{"formula": "HfSnSe4", "sg": "Cm", "xc": "DFT (r2SCAN)", "E_form [eV per atom]": -0.74}
{"formula": "KLiAu2S2", "sg": "Amm2", "xc": "DFT (PBE)", "E_form [eV per atom]": -0.67}
{"formula": "Ba4PbZr5O15", "sg": "Cmmm, #65", "xc": "DFT (PBEsol)", "remark": "doubtful: it includes the strain energy of another functional's geometry", "E_form [eV per atom]": -3.34}
{"formula": "silver(I) metaphosphate (AgPO3)", "sg": "R-3c, #167", "xc": "SevenNet-l3i5 (machine-learned potential)", "E_form [eV per atom]": -0.70}
{"formula": "Hf2TaNiSi4", "sg": "Pm, #6", "xc": "DFT (PBEsol)", "remark": "doubtful: it includes the strain energy of another functional's geometry", "E_form [eV per atom]": -0.57}
{"formula": "GeSi5C2", "sg": "R3m", "xc": "DFT (PBEsol)", "E_form [eV per atom]": 0.31}
{"formula": "V6AsN2", "sg": "P312, #149", "xc": "DFT (LDA)", "E_form [eV per atom]": -0.68}
{"formula": "SnSiGe2", "sg": "Cm", "xc": "DFT (r2SCAN)", "E_form [eV per atom]": 0.09}